- Ru3RhCo2Al6 (Cmmm), +0.8% biaxial strain in the (001) plane: r²SCAN maximum first-shell bond length around cobalt 2.539 Å, relative change in the (001) interplanar spacing -0.523 %
- monoclinic CoFeB2 (P2_1/m), (100) plane strained biaxially by -2%: GGA-PBEsol maximum first-shell bond length around cobalt 2.149 Å, relative change in the (100) interplanar spacing 1.957 %
- Li2CoCl4 (Cmmm), -4.5% biaxial strain in the (001) plane: GGA-PBE maximum first-shell bond length around cobalt 2.467 Å, relative change in the (001) interplanar spacing 2.300 %
- CoNiGeSi (Pmm2), +1.6% uniaxial strain along [001]: GGA-PBEsol maximum first-shell bond length around cobalt 2.951 Å, ⟨ε⊥⟩ -0.507 %